Simulation summary

PBEsol, with HSE06's band energies predicts that InSiSe3 in R-3 (carriers: electrons) has a share of electron resistivity from LA and TA phonon scattering (nearest 5%) of 0.00 % and a DOS effective mass m*d of electrons with HSE06 band energies of 0.16 m0.

GGA-PBEsol predicts that the (110) facet of WRe intermetallic in P4/nmm, tetragonal has a surface energy per unit area of 3.30 J m-2.

r2SCAN with the coupling to phonons predicts that scandium zirconium carbide (ScZrC2) in R-3m, rhombohedral (spin-orbit: if heavy) has a γ (r2SCAN, with SOC correction if any) of 6.48 mJ/(mol K²).

r2SCAN+rVV10 gives MgZnSe2 in P-4m2 a ρ of 4.25 g/cm³, an energy above the convex hull of competing phases of 30 meV/atom and a cohesive energy Ec of 3.35 eV per atom.